{"formula": "MgY2Sc", "sg": "P4mm", "case": "neutral Y vacancy (next to 4 Sc and 8 Y), 32-atom cell, from the pure elements", "xc": "OFR2", "remark": "doubtful: it includes the strain energy of another functional's geometry", "defect formation energy [eV]": 2.30}
{"formula": "ordered Cd0.5Hg0.25Zn0.25S", "sg": "#82", "case": "neutral point defect V_Hg, vs. pure elements, 32 atoms/cell", "xc": "DFT (r2SCAN)", "defect formation energy [eV]": 3.23}
{"formula": "Pt13Ag3", "sg": "#38", "case": "neutral point defect V_Pt (site 6 of 7), 32-atom supercell, Pt-rich conditions", "xc": "DFT (r2SCAN)", "defect formation energy [eV]": 0.97}
{"formula": "BeCdGe2As4", "sg": "#82", "case": "neutral point defect As_Cd, vs. pure elements, 32 atoms/cell", "xc": "hybrid DFT (HSE06)", "remark": "doubtful: it includes the strain energy of another functional's geometry", "defect formation energy [eV]": 2.58}
{"formula": "Cs2CaSe2", "sg": "#15", "case": "neutral point defect O_i, vs. pure elements, 30 atoms/cell", "xc": "N12", "remark": "doubtful: it includes the strain energy of another functional's geometry", "defect formation energy [eV]": -1.45}
{"formula": "YAuBi2", "sg": "#123", "case": "neutral point defect V_Y, vs. pure elements, 32 atoms/cell", "xc": "hybrid DFT (HSE06)", "remark": "doubtful: it includes the strain energy of another functional's geometry", "defect formation energy [eV]": 2.25}
{"formula": "Y4Ir7Ge6", "sg": "#229", "case": "neutral point defect Ge_Ir (4-fold site), vs. pure elements, 34 atoms/cell", "xc": "hybrid DFT (HSE06)", "remark": "doubtful: it includes the strain energy of another functional's geometry", "defect formation energy [eV]": 0.91}
{"formula": "Ca2Ag3AlSn4", "sg": "#115", "case": "neutral point defect Ag_i, vs. pure elements, 30 atoms/cell", "xc": "hybrid DFT (HSE06)", "remark": "doubtful: it includes the strain energy of another functional's geometry", "defect formation energy [eV]": 1.38}
{"formula": "Ga7AlP4As4", "sg": "R3m", "case": "neutral Ga-on-P antisite (site 4 of 4), 48-atom cell, from the pure elements", "xc": "DFT (PBEsol)", "defect formation energy [eV]": 2.30}
{"formula": "Ti2Ni", "sg": "#140", "case": "neutral point defect Ni_Ti, 24-atom supercell, Ni-rich conditions", "xc": "r2SCAN+rVV10", "defect formation energy [eV]": -0.63}
{"formula": "Ag6InSb", "sg": "P4/mmm", "case": "neutral Sb vacancy, 32-atom cell, from the pure elements", "xc": "DFT (PBEsol)", "defect formation energy [eV]": 0.96}
{"formula": "YbMn2Ge2", "sg": "#139", "case": "neutral point defect V_Yb, vs. pure elements, 25 atoms/cell", "xc": "DFT (PBEsol)", "defect formation energy [eV]": 3.80}
{"formula": "MgRuAs", "sg": "Pnma", "case": "neutral N interstitial, 24-atom cell, from the pure elements", "xc": "MACE-MPA-0 (machine-learned potential)", "defect formation energy [eV]": 0.62}
{"formula": "Sn2Pt2S7Te", "sg": "Cm", "case": "neutral Pt-on-S antisite (site 5 of 5), 24-atom cell, from the pure elements", "xc": "DFT (LDA)", "remark": "doubtful: it includes the strain energy of another functional's geometry", "defect formation energy [eV]": 2.25}
{"formula": "MgZn2S3", "sg": "#119", "case": "neutral point defect Zn_Mg, vs. pure elements, 30 atoms/cell", "xc": "PBEsol+D3(BJ)", "remark": "doubtful: it includes the strain energy of another functional's geometry", "defect formation energy [eV]": 1.33}
{"formula": "ScPt7", "sg": "#225", "case": "neutral point defect V_Sc, 32-atom supercell, Pt-rich conditions", "xc": "DFT (PBEsol)", "defect formation energy [eV]": -0.01}